DFT results

1. trigonal La2O3 (0001) on top of rhombohedral Bi2GeTe4 (0001): r2SCAN+rVV10 work of separation 0.285 J/m², shortest distance across 3.21 Å, interface dipole -0.0680 eV
2. W3Al on Al2O3: DFT (r2SCAN) (remark: a learned potential made the glass; this method failed a lab check: effective work function on HfO₂) effective work function 3.82 eV